DFT results

Na2SO3 (space group P-3), neutral Na-on-S antisite, 36-atom cell, from the pure elements | DFT (PBEsol) | formation enthalpy: 6.84 eV
Ni₂AuIn₂ (space group #156), neutral missing nickel atom (next to 4 Au, 4 In and 3 Ni), 30-atom cell, from the pure elements | r2SCAN+rVV10 | formation enthalpy: 0.50 eV